tetragonal ReGaSi in P4/nmm, #129, (110) surface plane, 9.0 Å film by DFT (PBEsol) -> theoretical band gap 0.0 eV
tetragonal SrIn6Ga2 in P4/mmm, #123, H_i⁰ defect, 36-atom cell by r2SCAN meta-GGA -> maximum atomic displacement in the host lattice 0.246 Å